Simulation summary

compound	symmetry	case	functional	remark	result
zinc blende CdS	No. 216	Mo dopant on a Cd site (Mo_Cd), dopant-favourable growth limit, (Δμ_Mo, Δμ_Cd) = (0, -0.12) eV with respect to the elements	r2SCAN with HSE06 band edges	not checked against measurements	defect formation energy of the +2 charge state for E_F at the valence band edge -0.76 eV; defect formation energy of the +1 charge state for E_F at the valence band edge 0.69 eV; energy of defect formation with the Fermi level at the gap centre 1.35 eV
rhombohedral Sb2Te3	R-3m	Sn on Te's site, on the 6c site with 3 Sb neighbours at a mean 3.00 Å, in the growth that favours it most, with chemical potentials relative to the elements of -0.34 eV for Sn and -0.22 eV for Te	r2SCAN+rVV10 with HSE06 band edges	an unsure finite-size correction; a lower state may be missing; not checked against measurements	defect formation energy of the -2 charge state for E_F at the valence band edge 1.14 eV; energy of defect formation with the Fermi level at the gap centre 0.71 eV
ordered Hf0.5Zr0.5O2	No. 65	H dopant on an O site (H_O), Wyckoff site 4g with 1 Hf and 2 Zr neighbors at an average distance of 2.10 Å, under the growth conditions most favorable to the defect, Δμ_H = -0.71 eV and Δμ_O = -5.38 eV relative to the elemental phases	r2SCAN with HSE06 band edges	the host itself is unstable; the chemical potentials are unsure; not checked against measurements	defect formation energy of the +1 charge state for E_F at the valence band edge -3.14 eV; energy of defect formation with the Fermi level at the gap centre -0.50 eV
ordered Ga0.125Al0.875N	No. 8	interstitial Si (Si_i), alloy with ordered site occupancies, growth conditions best suited to forming the defect, μ_Si − μ_Si(elemental) = -1.24 eV	r2SCAN with HSE06 band edges	a lower state may be missing; not checked against measurements	defect formation energy of the +1 charge state for E_F at the valence band edge 7.09 eV; defect formation energy of the 0 charge state for E_F at the valence band edge 10.36 eV; defect formation energy of the -1 charge state for E_F at the valence band edge 14.60 eV; defect formation energy of the -2 charge state for E_F at the valence band edge 19.17 eV
zinc-blende GaSb	F-43m	C on Ga's site, in the growth that favours it most, with chemical potentials relative to the elements of 0 eV for C and -0.42 eV for Ga	r2SCAN+rVV10 with HSE06 band edges	an unsure finite-size correction; the defect may not keep this charge in a larger cell; not checked against measurements	defect formation energy of the -2 charge state for E_F at the valence band edge 6.45 eV
GaAs	-	Be dopant on a Ga site (Be_Ga), dopant-favourable growth limit, (Δμ_Be, Δμ_Ga) = (-0.1, -0.6) eV with respect to the elements	r2SCAN with HSE06 band edges + a hydrogenic model with r2SCAN's band mass	not checked against measurements	defect formation energy of the 0 charge state for E_F at the valence band edge 0.46 eV
alpha-Al2O3	-	Cl dopant on an O site (Cl_O), dopant-favourable growth limit, (Δμ_Cl, Δμ_O) = (-2.38, -5.51) eV with respect to the elements	r2SCAN with HSE06 band edges	not converged with the cell's size; not checked against measurements	defect formation energy of the +1 charge state for E_F at the valence band edge -0.95 eV; defect formation energy of the -1 charge state for E_F at the valence band edge 14.98 eV; energy of defect formation with the Fermi level at the gap centre 3.11 eV
rutile SnO2	-	S dopant on an O site (S_O), each chemical potential set to the energy per atom of the pure element	HSE	an unsure finite-size correction; not checked against measurements	defect formation energy of the +6 charge state for E_F at the valence band edge -3.23 eV
ordered In0.125Al0.875N	No. 8	interstitial P (P_i), chemically ordered alloy, μ_P − μ_P(element) = -1.29 eV	r2SCAN with HSE06 band edges	a lower state may be missing; the guest may have taken a host atom's site; an unsure finite-size correction; not checked against measurements	defect formation energy of the +5 charge state for E_F at the valence band edge -1.36 eV
anatase TiO2	-	Ba dopant on a Ti site (Ba_Ti), dopant-favourable growth limit, (Δμ_Ba, Δμ_Ti) = (-6.29, -7.8) eV with respect to the elements	r2SCAN with HSE06 band edges	not converged with the cell's size; not checked against measurements	defect formation energy of the 0 charge state for E_F at the valence band edge 6.45 eV; defect formation energy of the -1 charge state for E_F at the valence band edge 8.76 eV; defect formation energy of the -2 charge state for E_F at the valence band edge 10.31 eV; energy of defect formation with the Fermi level at the gap centre 6.45 eV
α-Ga2O3	R-3c	interstitial Cl, in the growth that favours it most, with chemical potentials relative to the elements of -1.2 eV for Cl	r2SCAN with HSE06 band edges	a lower state may be missing; the guest may have taken a host atom's site; not checked against measurements	defect formation energy of the -1 charge state for E_F at the valence band edge 11.19 eV
InP	-	interstitial H (H_i), under the most favourable growth conditions for the dopant, Δμ_H = -0.71 eV relative to the elemental phase	r2SCAN+rVV10 with HSE06 band edges	not checked against measurements	defect formation energy of the +1 charge state for E_F at the valence band edge 0.91 eV; defect formation energy of the -1 charge state for E_F at the valence band edge 3.34 eV; energy of defect formation with the Fermi level at the gap centre 1.61 eV
rhombohedral YOF	-	B dopant on an O site (B_O), dopant-favourable growth limit, (Δμ_B, Δμ_O) = (-0.95, -6.61) eV with respect to the elements	r2SCAN with HSE06 band edges	an unsure finite-size correction; not checked against measurements	defect formation energy of the +4 charge state for E_F at the valence band edge -9.98 eV; defect formation energy of the -3 charge state for E_F at the valence band edge 20.22 eV
2H-WS2	-	Pb dopant on a W site (Pb_W), dopant-favourable growth limit, (Δμ_Pb, Δμ_W) = (-1.34, -2.74) eV with respect to the elements	r2SCAN+rVV10 with HSE06 band edges	the defect may not keep this charge in a larger cell; not checked against measurements	defect formation energy of the -4 charge state for E_F at the valence band edge 11.11 eV
zinc-blende GeSi	F-43m	Ir on Ge's site, in the growth that favours it most, with chemical potentials relative to the elements of -1.78 eV for Ir and 0 eV for Ge	r2SCAN with HSE06 band edges	not checked against measurements	defect formation energy of the +1 charge state for E_F at the valence band edge 1.69 eV; defect formation energy of the 0 charge state for E_F at the valence band edge 2.04 eV; defect formation energy of the -2 charge state for E_F at the valence band edge 4.11 eV; defect formation energy of the -3 charge state for E_F at the valence band edge 5.79 eV; energy of defect formation with the Fermi level at the gap centre 2.04 eV
rhombohedral BaTiO3	-	C dopant on a Ba site (C_Ba), each chemical potential set to the energy per atom of the pure element	HSE	not converged with the cell's size; not checked against measurements	defect formation energy of the +1 charge state for E_F at the valence band edge 4.93 eV
hexagonal La2O3	P-3m1	Ti on La's site, in the growth that favours it most, with chemical potentials relative to the elements of -0.27 eV for Ti and -1.02 eV for La	r2SCAN with HSE06 band edges	an unsure finite-size correction; not checked against measurements	defect formation energy of the -4 charge state for E_F at the valence band edge 21.08 eV; defect formation energy of the -5 charge state for E_F at the valence band edge 26.19 eV
MgO	Fm-3m	S on O's site, in the growth that favours it most, with chemical potentials relative to the elements of 0 eV for S and -2.6 eV for O	r2SCAN with HSE06 band edges + a polaron self-interaction correction	not checked against measurements	defect formation energy of the +1 charge state for E_F at the valence band edge 1.73 eV
AlSb	F-43m	O on Sb's site, in the growth that favours it most, with chemical potentials relative to the elements of -5.61 eV for O and -0.48 eV for Sb	r2SCAN+rVV10 with HSE06 band edges	an unsure finite-size correction; not checked against measurements	defect formation energy of the -3 charge state for E_F at the valence band edge 8.47 eV
alpha-Si3N4	No. 159	Ga dopant on a Si site (Ga_Si), 6c Wyckoff site, 4-fold coordinated by nitrogen at 1.73 Å on average, optimal growth conditions for incorporation, gallium and silicon chemical potentials of -0.27 and -1.6 eV relative to the pure elements	r2SCAN with HSE06 band edges	the defect may not keep this charge in a larger cell; not checked against measurements	defect formation energy of the +1 charge state for E_F at the valence band edge 2.81 eV
trigonal Te	P3121	interstitial Ni, in the growth that favours it most, with chemical potentials relative to the elements of -0.73 eV for Ni	r2SCAN+rVV10 with HSE06 band edges	an unsure finite-size correction; a lower state may be missing; not checked against measurements	defect formation energy of the +1 charge state for E_F at the valence band edge 1.18 eV; defect formation energy of the 0 charge state for E_F at the valence band edge 1.32 eV; energy of defect formation with the Fermi level at the gap centre 1.32 eV
3R-MoS2	R3m	Cl on S's site, on the 3a site with 3 Mo neighbours at a mean 2.40 Å, in the growth that favours it most, with chemical potentials relative to the elements of -1.92 eV for Cl and -1.49 eV for S	r2SCAN+rVV10 with HSE06 band edges	not checked against measurements	defect formation energy of the +1 charge state for E_F at the valence band edge 0.50 eV; defect formation energy of the 0 charge state for E_F at the valence band edge 1.45 eV; defect formation energy of the -1 charge state for E_F at the valence band edge 2.85 eV; energy of defect formation with the Fermi level at the gap centre 1.21 eV
tetragonal GeO2	-	interstitial P (P_i), each chemical potential set to the energy per atom of the pure element	HSE	a lower state may be missing; not checked against measurements	defect formation energy of the +3 charge state for E_F at the valence band edge -3.71 eV
3C-SiC	-	Ge dopant on a Si site (Ge_Si), dopant-favourable growth limit, (Δμ_Ge, Δμ_Si) = (0, -0.59) eV with respect to the elements	r2SCAN with HSE06 band edges	not checked against measurements	defect formation energy of the 0 charge state for E_F at the valence band edge 0.81 eV; energy of defect formation with the Fermi level at the gap centre 0.81 eV
MgAl2O4 spinel	No. 227	interstitial Cr (Cr_i), under the most favourable growth conditions for the dopant, Δμ_Cr = 0 eV relative to the elemental phase	r2SCAN with HSE06 band edges	a lower state may be missing; not checked against measurements	defect formation energy of the +2 charge state for E_F at the valence band edge -2.87 eV; defect formation energy of the +1 charge state for E_F at the valence band edge 2.25 eV; defect formation energy of the 0 charge state for E_F at the valence band edge 8.71 eV; defect formation energy of the -1 charge state for E_F at the valence band edge 15.80 eV
t-ZrO2	-	interstitial Al (Al_i), under the most favourable growth conditions for the dopant, Δμ_Al = -0.51 eV relative to the elemental phase	r2SCAN with HSE06 band edges	a lower state may be missing; not checked against measurements	defect formation energy of the +3 charge state for E_F at the valence band edge -9.64 eV; defect formation energy of the +1 charge state for E_F at the valence band edge 0.27 eV; energy of defect formation with the Fermi level at the gap centre -1.08 eV
wurtzite AlN	P63mc	interstitial Ta, in the growth that favours it most, with chemical potentials relative to the elements of -0.18 eV for Ta	r2SCAN with HSE06 band edges	a lower state may be missing; an unsure finite-size correction; not checked against measurements	defect formation energy of the +5 charge state for E_F at the valence band edge -1.76 eV; defect formation energy of the +3 charge state for E_F at the valence band edge 1.50 eV; energy of defect formation with the Fermi level at the gap centre 9.90 eV
α-quartz SiO2	No. 154	Sc dopant on a Si site (Sc_Si), dopant-favourable growth limit, (Δμ_Sc, Δμ_Si) = (-8.22, -6.86) eV with respect to the elements	r2SCAN with HSE06 band edges	not converged with the cell's size; not checked against measurements	defect formation energy of the +2 charge state for E_F at the valence band edge 2.65 eV; defect formation energy of the -1 charge state for E_F at the valence band edge 5.66 eV; energy of defect formation with the Fermi level at the gap centre 1.76 eV
monoclinic HfO2	P21/c	P on Hf's site, in the growth that favours it most, with chemical potentials relative to the elements of 0 eV for P and -4.33 eV for Hf	r2SCAN with HSE06 band edges	not checked against measurements	defect formation energy of the +1 charge state for E_F at the valence band edge -0.13 eV; defect formation energy of the 0 charge state for E_F at the valence band edge 3.26 eV; defect formation energy of the -1 charge state for E_F at the valence band edge 5.95 eV; energy of defect formation with the Fermi level at the gap centre 2.71 eV
romarchite (SnO)	-	In dopant on a Sn site (In_Sn), dopant-favourable growth limit, (Δμ_In, Δμ_Sn) = (-0.38, 0) eV with respect to the elements	r2SCAN+rVV10 with HSE06 band edges	an unsure finite-size correction; not checked against measurements	defect formation energy of the -1 charge state for E_F at the valence band edge 0.69 eV; energy of defect formation with the Fermi level at the gap centre 0.56 eV
cubic CeO2	-	Sc dopant on a Ce site (Sc_Ce), dopant-favourable growth limit, (Δμ_Sc, Δμ_Ce) = (-8.01, -8.97) eV with respect to the elements	r2SCAN with HSE06 band edges	not checked against measurements	defect formation energy of the +2 charge state for E_F at the valence band edge -0.03 eV; defect formation energy of the +1 charge state for E_F at the valence band edge 0.89 eV; defect formation energy of the 0 charge state for E_F at the valence band edge 2.64 eV; defect formation energy of the -1 charge state for E_F at the valence band edge 3.32 eV; energy of defect formation with the Fermi level at the gap centre 1.50 eV
ZnInGaO4	R3m	Ti on In's site, in the growth that favours it most, with chemical potentials relative to the elements of -3.92 eV for Ti and -0.02 eV for In	r2SCAN with HSE06 band edges	not checked against measurements	defect formation energy of the +1 charge state for E_F at the valence band edge -2.22 eV; energy of defect formation with the Fermi level at the gap centre -0.71 eV